Computed values

A Cl atom (in Cl2MoO; bonded to Mo) of the adsorbed product of the step O-MoOCl3* + H → O-MoOCl2* + HCl (earlier: MoOCl4 binds at O-H and loses Cl as HCl) on α-cristobalite SiO2(101) with 4.9 single silanols per nm² (coverage 0.61 per nm²) was studied in r2SCAN ΔSCF on r2SCAN+rVV10 geometries (remark: its lab check passed, but had no case like this; the product may have lower forms), where its Cl 2p3/2 XPS peak position on a binding-energy scale zeroed at the adsorbate-free surface's vacuum level and calibrated with one measured line equals 204.38 eV.